{"formula": "Sc3Ge2S", "sg": "#71", "xc": "r2SCAN meta-GGA", "remark": "metallic, and in good metals electrons carry most of the heat", "electronic thermal conductivity by Wiedemann Franz at 300 K [W/(m K)]": 26, "bulk over shear modulus": 2.49, "longitudinal sound speed [km/s]": 5.50, "transverse sound speed [km/s]": 2.81, "mean sound speed [km/s]": 3.15, "Debye temperature [K]": 346, "minimum lattice thermal conductivity [W/(m K)]": 0.84}
{"formula": "Pt3B2", "sg": "#167", "xc": "r2SCAN meta-GGA", "remark": "metallic, and in good metals electrons carry most of the heat", "electronic thermal conductivity by Wiedemann Franz at 300 K [W/(m K)]": 75, "bulk over shear modulus": 3.09, "longitudinal sound speed [km/s]": 4.73, "transverse sound speed [km/s]": 2.25, "mean sound speed [km/s]": 2.53, "Debye temperature [K]": 326, "minimum lattice thermal conductivity [W/(m K)]": 0.96}